According to PBEsol, As-site Ge (Ge<sub>As</sub>) (site 3 of 5) in In<sub>4</sub>Ga<sub>2</sub>PAs<sub>5</sub> (space group Pmm2) (1 in 10) has a calculated highest occupied to lowest unoccupied eigenvalue gap of 0.000 eV.
According to optPBE-vdW, a neutral C interstitial defect (C_{i}) in TiCrIr6 (space group P-6m2, #187) (24-atom cell) has a mean density of states in a window of roughly ±0.4 eV centred on E<sub>F</sub> of 0.638 states/eV per atom.